| Crystal | Space group | System | Method | Result |
|---|---|---|---|---|
| manganous sulfate (MnSO<sub>4</sub>) | Cmcm | under biaxial strain of -0.75% in the (100) plane | PBE | longest S bond length in the first coordination shell 1.512 Å; strain perpendicular to the (100) plane 0.474 % |
| NbS<sub>2</sub>Se<sub>2</sub>W | Pm | -1.5% axial strain in the [010] direction | PBE+D3(BJ) | longest S bond length in the first coordination shell 2.442 Å; mean lateral strain ε<sub>lat</sub> 0.285 % |
| Cd<sub>2</sub>MgS<sub>4</sub>Zn | Pmmm | under an applied pressure of 9 GPa | PBE | longest S bond length in the first coordination shell 2.626 Å; dilatation ΔV/V -9.155 % |
| Sn4S2TeSe | Pm | -2.4% biaxial strain in the (001) plane | rVV10 | longest S bond length in the first coordination shell 2.713 Å; strain perpendicular to the (001) plane 1.387 % |